First-principles data

Crystal  Symmetry  Case  Theory  Remark  net spin magnetization integrated over the cell [Bohr magnetons]  Highest spin magnetic moment among all atomic sites [Bohr magnetons]
InGaTe2  I4/mcm  Sn_Ga center, 1 of 8 replaced  rSCAN  doubtful: the moment doesn't fit the electron count, so bands are partly filled on this k-mesh  0.775  0.072
Mo2SSe3  P3m1  Nb_Mo center (next to 6 Se), dopant: Nb, 25%  PBE  doubtful  0.292  0.262
YSc2N3  Pmmm  C_N center (site 2 of 4), 1 of 12 replaced  HSE06  doubtful  0.006  0.001
ε-InSe  P-6m2  Pb substituting for In (site 2 of 2), under +1.5% of biaxial strain in the (0001) plane, 1 in 16  PBEsol+D3(BJ)  doubtful: the moment doesn't fit the electron count, so bands are partly filled on this k-mesh  0.558  0.082
Ge3Sn3N8  R-3m  Al_Sn center, 1 of 6 replaced  LDA  doubtful: the moment doesn't fit the electron count, so bands are partly filled on this k-mesh  0.738  0.088
Cd2ZnTe3  P3m1  Ga_Zn center, 1 of 4 replaced  PBE  doubtful: the moment doesn't fit the electron count, so bands are partly filled on this k-mesh  0.666  0.137
Al4TaNb3O16  Immm  Ge_Al center (site 1 of 2), 1 of 4 replaced  PBEsol  doubtful: the moment doesn't fit the electron count, so bands are partly filled on this k-mesh  0.893  0.294
WMo3Se6Te2  P3m1  Bi substituting for Te (site 1 of 2), 1 in 6  PBE+D3(BJ)  doubtful  0.297  0.046
Ga5Al2As7  Cm  neutral As vacancy (site 2 of 7), 42-atom cell  LDA  doubtful  0.294  0.064
sodium lanthanum titanate  I-42m  Nb_Ti center, dopant: Nb, 12.5%  PBE0  doubtful  0.002  0.000
Mg3Zn2O5  R-3m  Cu substituting for Mg (site 2 of 2), 1 in 12  r2SCAN  -  1  0.643
Zr3Ge3N8  R-3m  neutral Zr vacancy (6-fold site), 28-atom cell  PBEsol  doubtful: the moment doesn't fit the electron count, so bands are partly filled on this k-mesh  3.814  0.320